With r2SCAN, we obtain for V8Se3S (I4mm, No. 107) (remark: doubtful: it includes the strain energy of another functional's geometry) an alloy formation enthalpy from the P4/nmm parent compounds V2S and V2Se of -0.882 meV per atom.